compound & space group & case & theory & remark & total magnetic moment per atom [μB/atom] \\
\hline
PrTlTe$_{2}$ (praseodymium thallium telluride) & R$\bar{3}$m, No. 166 & - & r2SCAN+SOC & - & 0.5 \\
Fe4Sn2U(100) surface & P42/mnm, tetragonal & d_slab = 3.5 Å & PBEsol & - & 0.8 \\
K2VBr6 & C2/m & (110) surface, 11.7 Å film & WC & - & 0.1 \\
RuCo2Ni2 & C2/m & (100) surface, 10.8 Å film & PBEsol & - & 0.9 \\
SrFeO$_{6}$I(11$\bar{2}$0) surface & P312, No. 149 & slab thickness = 7.8 Å & HSE06 & not the ground state; doubtful: two programs disagree under PBEsol & 0.4 \\
intermetallic CrPd$_{2}$Au$_{6}$(010) surface & C2/m, No. 12 & slab thickness = 7.9 Å & r2SCAN & not the ground state & 0.5 \\
intermetallic Mg$_{2}$FeGa$_{3}$(10$\bar{1}$0) surface & P6$_{3}$/mmc, No. 194 & slab thickness = 13.5 Å & r2SCAN & - & 0.4 \\
Mo$_{3}$MnAl$_{2}$C$_{2}$ (molybdenum manganese aluminum carbide) & P3m1, No. 156 & (11$\bar{2}$0) slab, slab thickness = 4.4 Å & PBEsol & - & 0.3 \\
BaAg$_{2}$VS$_{4}$ (barium silver vanadium sulfide) & I222, No. 23 & (010) slab, slab thickness = 3.5 Å & HSE06 & - & 0.1 \\
FeBiSbF$_{8}$ & Cm, No. 8 & - & r2SCAN & - & 0.4 \\
Fe$_{2}$CoB$_{2}$ (iron cobalt boride) & P4/mbm, No. 127 & (101) slab, slab thickness = 7.6 Å & PBEsol & - & 0.9 \\
intermetallic FeIr$_{2}$Pd(11$\bar{2}$0) surface & R$\bar{3}$m, No. 166 & slab thickness = 4.0 Å & vdW-DF & - & 0.7 \\
intermetallic Pt$_{4}$NiCu$_{5}$ & - & (100)-oriented film, ~13 Å thick, indexed on the ordered crystal's axes, outermost Cu replaced by Ag & MS-B86bl & - & 0.2 \\
ordered Ta$_{0.5}$Nb$_{0.5}$Co$_{2}$Al & P4/mmm, No. 123 & - & PBEsol & - & 0.5 \\
intermetallic VMnRuCo & F$\bar{4}$3m, No. 216 & - & r2SCAN+rVV10 & - & 1.2 \\
InZnVF$_{6}$ (indium zinc vanadium fluoride) & P312, No. 149 & (11$\bar{2}$0) slab, slab thickness = 5.3 Å & HISS & - & 0.2 \\